Computed values

crystal, space group, system, theory, remark, result, experiment
NaZr2PTe2, R-3m, -, DFT (LDA), -, DOS within ~0.2 eV of EF 0.276 states/eV per atom, -
Zr2PdIrCu2In2, P-4m2, -, DFT (PBEsol), -, DOS within ~0.2 eV of EF 0.547 states/eV per atom; Hill-averaged shear modulus GH 39.85 GPa; Young's modulus (Voigt–Reuss–Hill average) 110.2 GPa; C11 236.8 GPa; C12 86.93 GPa; C13 143.9 GPa, -
CaHfSb, P4/nmm, -, WC, -, DOS within ~0.2 eV of EF 0.373 states/eV per atom, -
Y4Al2O, I4/mmm, on the lattice of Y4In2O, OFR2, "doubtful: the average over energy may be far from the value at the Fermi level itself, and can even change the other way", DOS within ~0.2 eV of EF 0.493 states/eV per atom, -
CoZn3, I4/mmm, constrained to the CoPt3 lattice, DFT (r2SCAN), -, DOS within ~0.2 eV of EF 0.354 states/eV per atom; mean Fermi speed 5.895 10⁵ m/s; spin polarization around the Fermi energy -37.46 %; maximum atom-resolved spin moment 1.671 Bohr magnetons, -
SrHfPt, P4/nmm, -, DFT (PBEsol), -, DOS within ~0.2 eV of EF 0.866 states/eV per atom; Hill-averaged shear modulus GH 26.25 GPa; Young's modulus (Voigt–Reuss–Hill average) 68.84 GPa; C11 124.7 GPa; C12 42.62 GPa; C13 41.76 GPa, -
PdSnBi2, Cmmm, constrained to the PdSnSb2 lattice, DFT (LDA), -, DOS within ~0.2 eV of EF 0.520 states/eV per atom, -
MgP3, R-3m, -, DFT (PBEsol), -, DOS within ~0.2 eV of EF 0.352 states/eV per atom, -
YRuIrGa2, I-4m2, -, DFT (r2SCAN), -, DOS within ~0.2 eV of EF 0.313 states/eV per atom; ħω_p (directional average) 2.333 eV; in-plane Drude plasma frequency 2.530 eV; intraband plasma energy for polarisation parallel to the c axis 1.878 eV; directionally averaged resistivity–mean free path product 37.71 10⁻¹⁶ Ω m²; ρ0λ within the basal plane 31.57 10⁻¹⁶ Ω m², -
HfZrNbTe6, P3m1, "under biaxial strain of +1.6% in the (0001) plane, other dimensions fixed", vdW-DF3-opt2, -, DOS within ~0.2 eV of EF 0.491 states/eV per atom, -
MnRh2, C2/m, -, DFT (r2SCAN), not the ground state, DOS within ~0.2 eV of EF 1.023 states/eV per atom; spin polarization around the Fermi energy 40.39 %; maximum atom-resolved spin moment 3.870 Bohr magnetons, -
ScPt5Si, P4/mmm, -, DFT (LDA), -, DOS within ~0.2 eV of EF 0.363 states/eV per atom, -
Hf4GaC2Se, P-6m2, -, DFT (PBEsol), -, DOS within ~0.2 eV of EF 0.209 states/eV per atom; Hill-averaged shear modulus GH 118.4 GPa; Young's modulus (Voigt–Reuss–Hill average) 284.7 GPa; C11 316.9 GPa; C12 77.03 GPa; C13 88.72 GPa, -
Ti4BN3, R-3m, -, DFT (r2SCAN), -, DOS within ~0.2 eV of EF 0.316 states/eV per atom, -
TiRu2, Fd-3m, -, TPSS, -, DOS within ~0.2 eV of EF 1.235 states/eV per atom, -
LiMnSb, P4/nmm, -, AM05, not the ground state, DOS within ~0.2 eV of EF 0.717 states/eV per atom; spin polarization around the Fermi energy -28.96 %; maximum atom-resolved spin moment 3.606 Bohr magnetons, -
SrAlPt2Ga4, Amm2, on the lattice of SrMgPt2Ga4, DFT (r2SCAN), -, DOS within ~0.2 eV of EF 0.351 states/eV per atom, -
La2AgMg, Amm2, -, LDA+U, doubtful, DOS within ~0.2 eV of EF 0.960 states/eV per atom, -
ScV5, Cmmm, constrained to the ScMo5 lattice, HSE03+SOC, -, DOS within ~0.2 eV of EF 0.983 states/eV per atom, -
hexagonal Mn3Ge, P63/mmc, -, DFT (LDA), -, DOS within ~0.2 eV of EF 1.462 states/eV per atom; spin polarization around the Fermi energy -17.23 %; maximum atom-resolved spin moment 1.861 Bohr magnetons, "ordered moment 2 μB (hexagonal, for Mn, neutron diffraction)"
Ti3Ru2Ga, P4/mmm, on the lattice of Ti3Fe2Ga, AM05, -, DOS within ~0.2 eV of EF 0.436 states/eV per atom, -
RuNi2Cu, P-6m2, -, DFT (r2SCAN), -, DOS within ~0.2 eV of EF 0.974 states/eV per atom; mean Fermi speed 3.492 10⁵ m/s, -
CoNi2IrAl4, Pmmm, -, DFT (PBEsol), -, DOS within ~0.2 eV of EF 0.453 states/eV per atom; Hill-averaged shear modulus GH 88.75 GPa; Young's modulus (Voigt–Reuss–Hill average) 231.1 GPa; Poisson's ratio νH in the Hill approximation 0.302; longitudinal acoustic velocity (polycrystalline average) 6.183 km s⁻¹; aggregate shear-wave velocity VS 3.293 km s⁻¹, -
Nb3WCN2, Imm2, -, hybrid DFT (HSE06), -, DOS within ~0.2 eV of EF 0.280 states/eV per atom, -